DFT results

DFT-r2SCAN predicts that an O atom (neighbours Ga at 1.81 Å (which has 4 O), Zn at 1.92 Å (4 O), Zn at 2.04 Å (5 O); 2.57 Å from the defect) at interstitial H (charge 0; as H on metal; nearest metals Zn at 1.7 Å, In at 2.2 Å, Ga at 2.7 Å, Ga at 3.1 Å and Ga at 3.2 Å) in amorphous InGaZnO4 (remark: a learned potential made the glass; the structure isn't a minimum in HSE06; this form is never the stable one in HSE06) has an isotropic component of the ¹⁷O hyperfine tensor of -15.4 MHz, a ¹⁷O hyperfine coupling A_xx (smallest-magnitude principal value) of 7.6 MHz, a ¹⁷O hyperfine principal value (intermediate in magnitude) of 7.8 MHz and a principal value of A(¹⁷O) with the largest magnitude of -61.7 MHz.